DFT results

- K4Na2Al2H11 in P4mm: DFT-r2SCAN heat of formation -0.30 eV per atom
- Fe7O9F3 in P1, No. 1: r2SCAN+U heat of formation -1.87 eV per atom
- chromium(III) arsenate (CrAsO4) in I41md, No. 109: PBE+U heat of formation -1.84 eV per atom [measured: CrAsO4 (phase not stated): formation enthalpy = -1062.1 kJ/mol, or -1.8347 eV/atom (298.15 K)]
- CoI6 in I41/a, No. 88: r2SCAN+U heat of formation -0.11 eV per atom
- Cu2HgHfTe4 in P-42m, No. 111: r2SCAN+rVV10 heat of formation -0.42 eV per atom
- Ac2MgSiO6 in Fm-3m, No. 225: DFT-r2SCAN heat of formation -3.43 eV per atom
- CH3SI in P21, No. 4: rev-vdW-DF2 heat of formation -0.05 eV per atom
- Ba3IrBr3 in Pm-3m, No. 221: r2SCAN+rVV10 heat of formation -1.64 eV per atom
- La8I7 in P-6m2, no spin: DFT-r2SCAN heat of formation -1.10 eV per atom
- NaBa2TcH6 in Fm-3m, No. 225: DFT-r2SCAN heat of formation -0.51 eV per atom
- LiCaC2N in Cm, No. 8: DFT-r2SCAN heat of formation -0.52 eV per atom
- Hf9Fe2Ni6 in P-31m, No. 162: DFT-r2SCAN heat of formation -0.26 eV per atom
- CaVHO2 in I4/mcm, No. 140: DFT-r2SCAN heat of formation -2.27 eV per atom
- Ho9Tl7 in I-42m, No. 121: DFT-PBE heat of formation -0.29 eV per atom
- TiMoH4 in R-3m: DFT-r2SCAN heat of formation -0.25 eV per atom
- LaGa2Si2 in R-3m, No. 166: DFT-r2SCAN heat of formation -0.39 eV per atom
- ScHfRhPt in F-43m, No. 216: DFT-PBE heat of formation -0.99 eV per atom
- Pt3Be2Te2 in R-3m, No. 166: rev-vdW-DF2 heat of formation -0.43 eV per atom
- Lu6Ta3N7 in R-3m, No. 166, without spin polarization: DFT-r2SCAN heat of formation -1.65 eV per atom
- Pt7Cu in Fm-3m, No. 225: DFT-PBE heat of formation -0.07 eV per atom
- Zr6Al7B16 in P-3m1, No. 164: DFT-r2SCAN heat of formation -0.60 eV per atom
- LiFeS2 in R3m, No. 160: DFT-r2SCAN heat of formation -0.83 eV per atom
- VFeCoBe in R-3m: DFT-PBEsol heat of formation -0.35 eV per atom
- KRhSe2 in R-3m, No. 166: r2SCAN+rVV10 heat of formation -0.87 eV per atom